1. F on O's site in amorphous InGaZnO4 (cooled at 270 K/ps), charge +1, as a fluoride ion, with F bonded to Ga at 1.88 Å, Zn at 2.20 Å, Zn at 2.45 Å: DFT (r2SCAN) (remark: a learned potential made the glass) highest harmonic wavenumber of the defect's atoms, with the host held 422 cm-1, Bader charge of that F -0.79 e